Cs3Nb3MoTe8 (P63/mmc)
functional: r2SCAN+rVV10 with independent particles and HSE06's gap, at long wavelengths
zero-frequency birefringence at the independent-particle level: 0.643
n(0) (IPA): 3.32

KLi11B2P2(PO4)4 (Imm2)
functional: r2SCAN with independent particles and HSE06's gap, at long wavelengths
zero-frequency birefringence at the independent-particle level: 0.402
n(0) (IPA): 1.88

Rb2KTe3 (Pbam)
functional: r2SCAN+rVV10 with independent particles and HSE06's gap, at long wavelengths
zero-frequency birefringence at the independent-particle level: 0.634
n(0) (IPA): 2.36

Mg2AsN3 (Cmc21)
functional: r2SCAN with independent particles and HSE06's gap, at long wavelengths
zero-frequency birefringence at the independent-particle level: 0.028
n(0) (IPA): 2.06